| formula | case | functional | remark | result |
|---|---|---|---|---|
| gas-phase dissociative electron attachment e⁻ + MeCHO → CH3CO⁻ + H | parent molecule: acetaldehyde | PBE0-D3(BJ)//ωB97X-D3(BJ) | not checked against measurements | E_th (thermochemical, 0 K) 3.39 eV |
| α-PbO2-type TiO2 with 1 Mg for Ti and 1 O vacancy in 12 formula units | lowest arrangement found, stress-free | HSE06 on r²SCAN+rVV10 geometries | the same calculation in r2SCAN+rVV10 missed its lab check; these methods wrongly put other TiO2 phases below rutile; the α-PbO2-type cell's phonons weren't tested | E_rel (rutile reference) 9.6 meV per formula unit |